DFT results

crystal, symmetry, system, method, result
SrAu3Sn2, C2/m, "(001) surface, 13.2 Å film", DFT (r2SCAN), nearest-neighbor distance averaged over all atoms 2.785 Å; height difference between the highest and lowest nuclei in the film 11.97 Å; separation of the closest pair of atoms 2.697 Å
PdTaF₆, #12, "free-standing 2D crystal, layer count 2", r2SCAN+D3(BJ), nearest-neighbor distance averaged over all atoms 1.942 Å; height difference Δz between the highest and lowest atoms 7.181 Å; average interlayer distance d 3.846 Å